DFT results

Calculations on the (001) face of B1 plutonium monoantimonide (12.3 Å film) with DFT-PBEsol yield a surface energy γ of 0.74 J/m2. Calculations on Cs2PdTeO6 (space group P-3m1) with DFT-HSE06 yield a V/N of 19.6 A^3/atom. Calculations on the (010) face of Pd2Y7S2 (space group #44) (14.9 Å film) with DFT-PBEsol yield a density of states within about 0.2 eV of the Fermi energy of 1.095 states/eV per atom. With r²SCAN+D3(BJ)-ATM, we obtain for the (001) face of lanthanum vanadate (space group #88) (8.9 Å film) a CBM depth below vacuum of 3.74 eV. Calculations on CaBa2F6 (space group #71) with DFT-HSE06 yield a computed band gap E_g of 8.64 eV. Calculations on a neutral S_i center in AuLaS2 (space group #7) (32-atom cell, from the pure elements) with r²SCAN+D4 yield a formation energy E_f of -0.01 eV. With BLYP, we obtain for PtTa2 (space group #140) a density of states within about 0.4 eV of the Fermi energy of 0.849 states/eV per atom. With HSE12s, we obtain for a neutral Sb_Ga center (site 2 of 4) in AlGa4AsSb4 (space group #8) (30-atom cell) (remark: doubtful: the k-points may have missed a band edge, or a crossing of bands) a computed electronic gap between occupied and empty levels of 0.410 eV. With DFT-PBEsol, we obtain for the (100) face of magnesium acetylide (space group #136) (15.7 Å film) a surface energy γ of 1.16 J/m2. Calculations on GaAgAuSc (space group #216) with PET-OMAD-S (machine-learned potential) yield a lowest zone-center optical phonon frequency (negative if imaginary) of 85.00 1/cm. With DFT-r2SCAN, we obtain for a neutral V_Ti center (site 2 of 3) in In6Ti5 (space group #71) (33-atom cell) a density of states within about 0.4 eV of the Fermi energy of 0.752 states/eV per atom. Calculations on a two-dimensional crystal of VTeI (space group #11) (1 layer) with PBEsol+SOC yield a magnetic moment of 0.67 μ_B/atom. With DFT-HSE06, we obtain for the (100) surface of IrPt (space group P4/nmm) (8.2 Å film) a vacuum work function of 5.20 eV. With DFT (LDA), we obtain for the (100) face of RbCsH2Cl4 (space group #97) (7.2 Å film) a computed direct gap E_g,dir of 5.074 eV. Calculations on RhPdAs (space group P-62m) with MACE-MPA-0 (machine-learned potential) yield a Hill shear modulus of 40.75 GPa, a Young's modulus (Voigt–Reuss–Hill average) of 113.9 GPa, a C11 of 246.0 GPa, a C12 of 177.2 GPa, a C13 of 157.1 GPa and a C33 of 208.2 GPa. With MACE-MPA-0 (machine-learned potential), we obtain for In substituting for Ag in AgGaTe2 (space group I-42d) (1 in 8) an energy of substitution of 0.60 eV.